Computed values

VSe$_{2}$ (#186); rev-vdW-DF2; formation energy: -0.72 eV per atom